compound; system; functional; remark; result
vacancy-compensated Gd-doped Pca2₁ HfO₂, Gd on 12.5% of cation sites and vacancies on 3.12% of O sites; (001) thin film, in-plane biaxial strain -2%, one Hf₂₈Gd₄O₆₂ quasirandom supercell, homogeneous ferroelectric switching along the Pbcm path in which O²⁻ penetrates the cation planes; HSE06 on r2SCAN+rVV10 geometries; not checked against measurements; ΔEsw (switching barrier) 204.5 meV per formula unit
cation-codoped polar orthorhombic ZrO₂ containing Mg (3.12% of cation sites) and Nb (6.25% of cation sites); stress-free, single Zr₂₉Nb₂MgO₆₄ special quasirandom structure, collective polarization reversal through the nonpolar tetragonal intermediate; HSE06 on r2SCAN+rVV10 geometries; not checked against measurements; ΔEsw (switching barrier) 31.7 meV per formula unit
wurtzite Al₀.₆₇Sc₀.₃₃N co-doped with Zn (4.17% of cation sites) and Hf (4.17% of cation sites); fully relaxed, one Al₂₈Sc₁₆Hf₂Zn₂N₄₈ SQS, uniform switching through the layered hexagonal (P6_3/mmc) structure; r2SCAN meta-GGA; not checked against measurements; "ΔEsw (switching barrier) 69.8 meV per formula unit; energy of the polarization-reversed state with respect to the starting state, for a fixed dopant arrangement 8.0 meV per formula unit; Ps along c (ΔP/2) 106.5 μC/cm2"
polar o-ZrO₂ with 6.25% of the cations replaced by Ce; (111) thin film, in-plane biaxial strain +1%, one Zr₃₀Ce₂O₆₄ quasirandom supercell, homogeneous ferroelectric switching along the polar/spacer layer-exchange path; r2SCAN meta-GGA; not checked against measurements; "ΔEsw (switching barrier) 28.0 meV per formula unit; energy of the polarization-reversed state with respect to the starting state, for a fixed dopant arrangement 0.0 meV per formula unit; Ps along c (ΔP/2) 46.1 μC/cm2"
vacancy-compensated Sr-doped Pca2₁ HfO₂, Sr on 6.25% of cation sites and vacancies on 3.12% of O sites; (111) thin film, in-plane biaxial strain 0%, one Hf₃₀Sr₂O₆₂ quasirandom supercell, homogeneous ferroelectric switching along the Pbcm path in which O²⁻ penetrates the cation planes; DFT (PBEsol); not checked against measurements; "ΔEsw (switching barrier) 144.6 meV per formula unit; energy of the polarization-reversed state with respect to the starting state, for a fixed dopant arrangement 0.0 meV per formula unit; Ps along c (ΔP/2) 63.3 μC/cm2"
vacancy-compensated Sc-doped Pca2₁ Hf₀.₅Zr₀.₅O₂, Sc on 12.5% of cation sites and vacancies on 3.12% of O sites; (001) thin film, -2% epitaxial strain, one Hf₁₄Zr₁₄Sc₄O₆₂ SQS supercell, lowest unconstrained path found for ferroelectric switching of 32 f.u.; DFT-LDA; "not checked against measurements; the polar phase is strongly distorted"; ΔEsw (switching barrier) 16.1 meV per formula unit
wurtzite AlN with Zr on 6.25% of the cation sites and compensating vacancies on 2.08% of the cation sites; (0001) film at -3% biaxial strain, one quasi-random Al44Zr3N48 cell, uniform polarization reversal through the layered hexagonal structure; r2SCAN meta-GGA; not checked against measurements; "ΔEsw (switching barrier) 552.7 meV per formula unit; energy of the polarization-reversed state with respect to the starting state, for a fixed dopant arrangement 0.2 meV per formula unit; Ps along c (ΔP/2) 142.4 μC/cm2"
Y- and F-doped o-Hf₀.₅Zr₀.₅O₂ (Pca2₁), Y on 3.12% of cation sites and F on 1.56% of anion sites; unstressed, one Zr₁₆Hf₁₅YO₆₃F SQS, uniform polarization inversion, SA-type oxygen displacement across the cation planes, Pbcm structure on the path; DFT (PBEsol); not checked against measurements; "ΔEsw (switching barrier) 148.8 meV per formula unit; energy of the polarization-reversed state with respect to the starting state, for a fixed dopant arrangement 0.5 meV per formula unit; Ps along c (ΔP/2) 66.1 μC/cm2"